First-principles data

A Si dangling bond (backed by three Si, a model of the Pb1 centre) with N in place of the Si near the interface of SiO2 on Si(001) (0.7 Å into the Si from interface 2) was studied in HISS (remark: one site in one model; one charge is only metastable; the same calculation in HSE06 missed its lab check), where its 0/-2 CTL with respect to the VBM of Si equals 2.02 eV.

Within HISS, N vacancy close to the Si(001)/Si4O5N2 interface (0.4 Å from interface 1 in a-Si4O5N2, coordinated by 3 Si) (remark: one site in one model; one charge is only metastable; the same calculation in HSE06 missed its lab check) is found to have a 0/-1 CTL with respect to the VBM of Si of 1.47 eV.

Within HISS, interstitial hydrogen near the Si3N4/Si(001) heterointerface (site in a-Si3N4 at 4.3 Å from interface no. 2, bound to 1 N in the +1 state and to 1 Si in the -1 state) (remark: one site in one model; the same calculation in HSE06 missed its lab check) is found to have a +1/-1 CTL with respect to the VBM of Si of 1.26 eV.

O vacancy close to the Si(001)/HfO2 interface (4.2 Å into amorphous HfO2 from interface 2, the lower (001) face of Si against HfO2, site bonded to 3 Hf) was studied in hybrid DFT (HSE06) (remark: one site in one model; a metastable level; this method missed its lab check), where its +1/0 CTL with respect to the VBM of Si equals 0.95 eV, its CTL (+1/0) depth below the Si CBM equals 0.18 eV, its E_t − E_v (+1/0), a-HfO2 equals 3.67 eV and its depth of the (+1/0) defect level below the conduction band edge of amorphous HfO2 equals 1.88 eV.

a Si dangling bond (backed by two Si and one O) with As in place of the Si near the interface of HfO2/SiO2 on Si(001) (0.6 Å into the Si from interface 1, the upper (001) face of Si against SiO2) was studied in hybrid DFT (HSE06) (remark: one site in one model; one charge is only metastable; this method missed its lab check), where its 0/-1 CTL with respect to the VBM of Si equals 1.51 eV, its 0/-2 CTL with respect to the VBM of Si equals 1.34 eV and its -1/-2 CTL with respect to the VBM of Si equals 1.17 eV.

Within hybrid DFT (HSE06), N on Si's site near the interface of Al2O3 on Si(001) (3.5 Å inside the Si from interface 1, where its top (001) surface meets Al2O3) (remark: one site in one model; includes a wider rearrangement of the stack; this method missed its lab check) is found to have a +1/0 CTL with respect to the VBM of Si of 0.50 eV.

interstitial H near the interface of Hf0.5Zr0.5O2/SiO2 on Si(001) (d = 1.0 Å into Si from interface 1, upper SiO2/Si(001) face, 2-fold Si coordination for q = +1, 1-fold for q = -1) was studied in HISS (remark: one site in one model; a metastable level in HSE06; a lower state of another sort isn't counted; not converged with the cell's size; its depth differs with its charge; the same calculation in HSE06 missed its lab check), where its 0/-1 CTL with respect to the VBM of Si equals 0.59 eV.